First-principles data

With HSE12, we obtain for PbRuO3 [Pnma] (at 8 GPa) a magnetic moment per atom of 0.4 μB per atom. Calculations on α-MnMoO4-type chromium(III) vanadate (4.5 GPa) with r²SCAN+rVV10 yield a magnetic moment per atom of 0.5 μB per atom. With hybrid DFT (HSE06), we obtain for Co2Ni2Cu3 [Imm2] (-0.5% uniaxial strain along [001]) a magnetic moment per atom of 0.8 μB per atom. Calculations on YCrO3 [Pnma] (+0.8% uniaxial strain along [100]) with hybrid DFT (HSE06) (remark: not the ground state) yield a magnetic moment per atom of 0.6 μB per atom. With DFT (r2SCAN), we obtain for tetragonal CaNiO2 [#123] (4 GPa) a magnetic moment per atom of 0.1 μB per atom. Calculations on cubic Co3Si [#225] (at the lattice parameters of Ru3Si) with DFT (r2SCAN) yield a magnetic moment per atom of 1.3 μB per atom. With hybrid DFT (HSE06), we obtain for rhombohedral Sc2Fe3Ir [#166] (magnetic ordering: UUD) a magnetic moment per atom of 0.3 μB per atom. Calculations on monoclinic CrPd3Au [#15] (ferromagnetically ordered) with DFT (r2SCAN) yield a magnetic moment per atom of 0.8 μB per atom. Calculations on D019 Ni3In with r²SCAN+rVV10 yield a magnetic moment per atom of 0.2 μB per atom. With DFT (r2SCAN), we obtain for cubic NiIn2O4 [#227] (ferromagnetically ordered) a magnetic moment per atom of 0.3 μB per atom. With DFT-PBEsol, we obtain for WMn2InB4 [Pmmm] a magnetic moment per atom of 0.3 μB per atom. Calculations on orthorhombic TiCo3Pd5 [#44] with DFT-PBEsol yield a magnetic moment per atom of 0.6 μB per atom.